When L21 YCu₂In is calculated with PBEsol (remark: without LO-TO splitting), the highest zone-center phonon frequency is 192 cm-1.
When hcp technetium is calculated with PBEsol (remark: without LO-TO splitting), the highest zone-center phonon frequency is 147 cm-1.